Calculated properties

DFT (PBEsol) run on AlNaNH (No. 186) finished: Debye temperature ΘD from the average sound velocity = 716.2 K
BLYP run on Tl2PdCl6 (No. 225) finished: E_f = -0.90 eV per atom
DFT (r2SCAN) run on Ga4SiGeS2 (No. 82) finished: ω_max(Γ) of the simulation cell = 397.9 cm-1, energy relative to the composition-weighted average of Ga2GeS and Ga2SiS in their I-42d forms = 0.261 meV per atom
DFT (r2SCAN) run on GaCuRhCa2 (No. 44), at 1.5 GPa finished: minimum optical phonon frequency ω_min at the Γ point (imaginary modes negative) = 105.1 cm-1
LAK run on Nb3TiSi8 (No. 8) (remark: doubtful: it includes the strain energy of another functional's geometry) finished: energy relative to the composition-weighted average of NbSi2 and TiSi2 in their Cmcm forms = 5.701 meV per atom
r2SCAN+SOC run on Sr2FrF5 (No. 139) finished: calculated bandgap energy = 6.35 eV
AM05 run on MgAg2SiSe4 (Pmn21) finished: E_f = -0.48 eV per atom
DFT (PBEsol) run on MnAuCsTe2 (No. 67) (remark: not the ground state) finished: effective mass of electrons = 1.63 m0
DFT (r2SCAN) run on monoclinic TaBiBa2O6, +1% uniaxial strain along [001] finished: static k value = 119.6
rVV10 run on GaS (R-3m) finished: minimum optical phonon frequency ω_min at the Γ point (imaginary modes negative) = 71.06 cm-1
BEEF-vdW run on Sr2N2H (C2/c) finished: V/N = 18.7 Å3/atom
r2SCAN-L run on Ti2PdAl3 (R-3m) finished: density of states within about 0.2 eV of the Fermi energy = 0.584 states/eV per atom, DOS spin polarization near EF = -6.60 %, maximum spin magnetic moment on a single atom = 0.770 Bohr magnetons
DFT (PBEsol) run on ScLu3B8 (No. 191) finished: V/N = 10.6 Å3/atom
DFT (PBEsol) run on Au2Rb2Se3S (No. 38) finished: V/N = 28.2 Å3/atom
LAK run on HfZrGe2As2 (P4mm) (remark: doubtful) finished: density of states within about 0.2 eV of the Fermi energy = 0.344 states/eV per atom
hybrid DFT (HSE06) run on PdPt5 (No. 10) finished: V/N = 15.1 Å3/atom
DFT (PBEsol) run on In8PAs5Sb2 (No. 160) finished: V/N = 29.4 Å3/atom
DFT (r2SCAN) run on Ti2Pd2Cu2InAl (P-4m2) finished: density of states within about 0.2 eV of the Fermi energy = 0.492 states/eV per atom
MGGAC run on GaBP2 (P-4m2) finished: effective mass of electrons = 0.27 m0
MACE-MPA-0 (machine-learned potential) run on Bi2Cd2Mg (No. 164) finished: Hill shear modulus = 12.30 GPa, polycrystalline Young's modulus (Hill) = 33.12 GPa, elastic stiffness c11 = 51.05 GPa, elastic stiffness c12 = 32.42 GPa, elastic stiffness c13 = 24.77 GPa, elastic stiffness c33 = 58.69 GPa
PET-OMAD-S (machine-learned potential) run on BaMgNa2V2O8 (P-3) finished: B0 = 72 GPa
HISS run on TiZnB (P-3m1) finished: calculated bandgap energy = 0.00 eV
DFT (LDA) run on ZnSnBi2 (I-42d) finished: density of states within about 0.2 eV of the Fermi energy = 0.107 states/eV per atom
MACE-MPA-0 (machine-learned potential) run on V5NbHf2S12 (No. 1), +1.2% biaxial strain in the (001) plane (remark: without LO-TO splitting) finished: highest-frequency Γ mode without LO–TO splitting = 386 cm-1
DFT (LDA) run on Al2GaN2Sb (No. 119), on the lattice of GaAl2N2As finished: density of states within about 0.2 eV of the Fermi energy = 0.257 states/eV per atom
DD-r2SCANH run on TiPbSc2O6 (No. 146), +1.2% biaxial strain in the (0001) plane finished: calculated bandgap energy = 4.16 eV
DFT (r2SCAN) run on α-cristobalite GeO2, +3% biaxial strain in the (110) plane, other dimensions held finished: average nearest-neighbour interatomic distance = 1.744 Å, shortest Ge–X distance (X in the first shell) = 1.744 Å, longest Ge bond length in the first coordination shell = 1.747 Å
hybrid DFT (HSE06) run on Ga5N2As3 (No. 160), at 6 GPa finished: V/N = 17.0 Å3/atom
BLYP run on NiScLiSi (No. 216), -1.2% biaxial strain in the (001) plane finished: elastic strain energy = 2.194 meV per atom, direction-averaged in-plane stress σip (positive for tension) = -2.238 GPa
hybrid DFT (HSE06) run on SrCaSn (Pnma) finished: ω_max(Γ) of the simulation cell = 188.8 cm-1
DFT (PBEsol) run on Si6CSn5 (No. 5) finished: V/N = 23.1 Å3/atom
PET-MAD-S 1.6 (machine-learned potential) run on Al3AsSb2 (Imm2) finished: V/N = 27.2 Å3/atom